{"formula": "clean GaN(11-20)", "case": "reaction GeH4(g) → GeH3* + H* (dissociative adsorption; GeH3 goes to the Ga atom and H to the N atom) at two bonded surface atoms (bare Ga and bare N), 1.14 nm² cell", "xc": "RPBE//r²SCAN+rVV10", "remark": "r2SCAN+rVV10 missed its lab check on barriers", "activation energy from the adsorbed state [eV]": 0.74, "E(TS) − E(separated reactants) [eV]": 0.90, "barrier ΔE‡ to the back reaction [eV]": 1.88, "overall energy barrier (largest rise from any state to a subsequent one) [eV]": 0.90}
{"formula": "single Ru atom on unsupported 1H-phase MoS2 monolayer with a pore left by removing one Mo and its full shell of six S", "xc": "RPBE on r²SCAN+rVV10 geometries", "remark": "the same calculation in r2SCAN+rVV10 missed its lab check; includes a lasting relaxation of the sheet; the empty opening is metastable", "binding energy at the most stable site, relative to the free atom (positive = bound) [eV]": 6.59, "energy at the global minimum site vs. adatom on the pristine sheet [eV]": -4.33}
{"formula": "Al7 B1 N8", "sg": "Cm", "case": "lanthanum replacing boron, ordered alloy", "xc": "r²SCAN with HSE06 band edges + a polaron self-interaction correction", "remark": "the carriers may be the host's own", "0–0 transition energy for electron capture starting from charge state +1 [eV]": 4.59, "relaxation energy E_rel (electron capture, initial charge +1) [eV]": 0.66, "mean phonon energy ħω for electron capture at q = +1 [meV]": 83, "lower limit of the Huang-Rhys parameter for electron capture at q = +1": 7.9, "classical barrier for nonradiative electron capture in the +1 charge state [eV]": 5.87, "full width at half maximum of the emission band at 300 K for electron capture at charge +1 [eV]": 0.57}
{"formula": "amorphous InGaZnO4 (cooled at 270 K/ps)", "case": "O atom (neighbours Zn at 2.00 Å (which has 5 O), Zn at 2.03 Å (4 O), In at 2.07 Å (4 O), In at 2.30 Å (4 O); 3.05 Å from the defect) at an O vacancy holding one H (charge 0; as H on metal; the missing O was bonded to 2 In and 1 Ga; nearest metals Ga at 1.7 Å, In at 2.3 Å, In at 3.3 Å, Ga at 3.5 Å and Zn at 3.7 Å)", "xc": "HSE06 on r²SCAN geometries", "remark": "a learned potential made the glass; this form is never the stable one in HSE06", "s-orbital spin population in the atom's PAW sphere [electrons]": 0.007, "atomic p spin population (PAW sphere) [electrons]": 0.066}